A (11-20) slab of rhombohedral CsBiSTe (R3m) (10.9 Å film) was studied in r2SCAN+D4, where its calculated E_gap equals 1.54 eV. Within DD-r2SCANH, a neutral V(Sb) center in orthorhombic K2AuSb (Cmcm) (32-atom cell) (remark: doubtful: the k-mesh, or the interpolation on it, may be too coarse) is found to have a calculated width of the largest electronic gap close to E_F of 0.810 eV.